Calculated properties

compound & symmetry & method & result \\
\hline
LaCuSnSe3 & Cmcm & r2SCAN+rVV10 & magnitude of C$_Q$(Cu) 3.66 MHz; highest zero-field quadrupole resonance frequency of the Cu nuclei 1.96 MHz; principal EFG component V$_{zz}$ at the Sn site -3.64 ×10²¹ V/m²; EFG asymmetry (Sn) 0.27 \\
Br2ClLi2Rb & Cmcm & r2SCAN+rVV10 & magnitude of C$_Q$(Li) 0.055 MHz; highest zero-field quadrupole resonance frequency of the Li nuclei 0.029 MHz; principal EFG component V$_{zz}$ at the Br site -2.56 ×10²¹ V/m²; EFG asymmetry (Br) 0.36; magnitude of C$_Q$(Br) 19.1 MHz; highest zero-field quadrupole resonance frequency of the Br nuclei 9.75 MHz \\
6H-perovskite Ba$_3$CaSb$_2$O$_9$ & - & DFT (r2SCAN) & magnitude of C$_Q$(Sb) 38.4 MHz; highest zero-field quadrupole resonance frequency of the Sb nuclei 10.8 MHz \\
Ti$_4$RuCu & P4/mmm & DFT (r2SCAN) & magnitude of C$_Q$(Cu) 23.8 MHz; highest zero-field quadrupole resonance frequency of the Cu nuclei 11.9 MHz \\